Task: estimate the DFT (LDA) result for Al₂In₄NSb₂As₃ (Pm) (remark: doubtful: it includes the strain energy of another functional's geometry).
Answer: ΔH_mix relative to In₄Al₂NSb₅ (Pm) and In₄Al₂NAs₅ (Pm) 16.89 meV atom⁻¹

Task: estimate the DFT-HSE06 result for Al₂In₄NSb₃As₂ (Pm).
Answer: ΔH_mix relative to In₄Al₂NSb₅ (Pm) and In₄Al₂NAs₅ (Pm) 1.155 meV atom⁻¹